Simulation summary

According to PET-OMAD-S (machine-learned potential), V2MoB6 (R-3m) (remark: doubtful: the cell and its end members may not have kept one structure) has a ΔE_mix vs. P6/mmm VB2 and P6/mmm MoB2 of 9.817 meV atom⁻¹.